DFT results

* amorphous InGaZnO4 of low density (5.53 g/cm³), O atom (bonded to 2 In and 2 Ga; 2.81 Å from the defect) at an O vacancy holding two H (charge 0; as two H on metals; the missing O was bonded to 3 In and 1 Ga; nearest metals Ga at 1.9 Å, In at 2.3 Å, In at 2.4 Å, In at 2.8 Å and In at 3.6 Å): LAK on r2SCAN geometries (remark: such values missed their lab check; a learned potential made the glass; includes a lasting rearrangement of the glass) C_Q(¹⁷O) 3.34 MHz